Task: estimate the DFT (PBEsol) result for Si substituting for Cu in CuAl (#12) (Cu(4i) site with dNN = 2.38 Å (to Al), cell angle β = 125°) (remark: not checked against measurements).
Answer: ΔEf relative to the most stable Si site (Cu-rich limit set by E_f = 0 for a native defect) 0.95 eV, ΔEf relative to the most stable Si site (Al-rich limit set by E_f = 0 for a native defect) 0.18 eV and defect formation energy relative to the lowest-energy Si site, with chemical potentials halfway between their extremes 0.49 eV

Q: What does DFT (PBEsol) give for Si substituting for Al in IrAl (#221) (remark: not checked against measurements)?
A: The ΔEf relative to the most stable Si site (Ir-rich limit set by E_f = 0 for a native defect) is 0.00 eV, the ΔEf relative to the most stable Si site (Al-rich limit set by E_f = 0 for a native defect) is 0.00 eV and the defect formation energy relative to the lowest-energy Si site, with chemical potentials halfway between their extremes is 0.00 eV.

Q: What does DFT (PBEsol) give for Si substituting for Cu in CuAl2 (copper dialuminide) (#140) (remark: not checked against measurements)?
A: The ΔEf relative to the most stable Si site (Cu-rich limit set by E_f = 0 for a native defect) is 0.96 eV, the ΔEf relative to the most stable Si site (Al-rich limit set by E_f = 0 for a native defect) is 0.00 eV and the defect formation energy relative to the lowest-energy Si site, with chemical potentials halfway between their extremes is 0.29 eV.

Q: What does RPBE give for Si on Al's site in Al3Zr (I4/mmm) (the 4e Al site, D023 structure) (remark: not checked against measurements)?
A: The ΔEf relative to the most stable Si site (Al-rich limit set by E_f = 0 for a native defect) is 0.00 eV, the ΔEf relative to the most stable Si site (Zr-rich limit set by E_f = 0 for a native defect) is 0.00 eV and the defect formation energy relative to the lowest-energy Si site, with chemical potentials halfway between their extremes is 0.00 eV.

Q: What does RPBE give for Si substituting for Al in Al3Ti (titanium trialuminide) (#139) (Wyckoff position 2b (Al), D0_22 phase) (remark: not checked against measurements)?
A: The ΔEf relative to the most stable Si site (Al-rich limit set by E_f = 0 for a native defect) is 0.00 eV, the ΔEf relative to the most stable Si site (Ti-rich limit set by E_f = 0 for a native defect) is 0.00 eV and the defect formation energy relative to the lowest-energy Si site, with chemical potentials halfway between their extremes is 0.00 eV.

Task: estimate the RPBE result for Si substituting for Al in Al3Nb (niobium trialuminide) (#139) (Wyckoff position 2b (Al), D0_22 phase) (remark: not checked against measurements).
Answer: ΔEf relative to the most stable Si site (Al-rich limit set by E_f = 0 for a native defect) 0.03 eV, ΔEf relative to the most stable Si site (Nb-rich limit set by E_f = 0 for a native defect) 0.03 eV and defect formation energy relative to the lowest-energy Si site, with chemical potentials halfway between their extremes 0.03 eV

Q: What does r2SCAN meta-GGA give for Si substituting for Rh in RhAl (rhodium aluminide) (#221) (remark: not checked against measurements)?
A: The ΔEf relative to the most stable Si site (Rh-rich limit set by E_f = 0 for a native defect) is 4.43 eV, the ΔEf relative to the most stable Si site (Al-rich limit set by E_f = 0 for a native defect) is 1.16 eV and the defect formation energy relative to the lowest-energy Si site, with chemical potentials halfway between their extremes is 2.80 eV.

Task: estimate the r2SCAN meta-GGA result for Si substituting for Al in RuAl (ruthenium aluminide) (#221) (remark: not checked against measurements).
Answer: ΔEf relative to the most stable Si site (Ru-rich limit set by E_f = 0 for a native defect) 0.00 eV, ΔEf relative to the most stable Si site (Al-rich limit set by E_f = 0 for a native defect) 0.00 eV and defect formation energy relative to the lowest-energy Si site, with chemical potentials halfway between their extremes 0.00 eV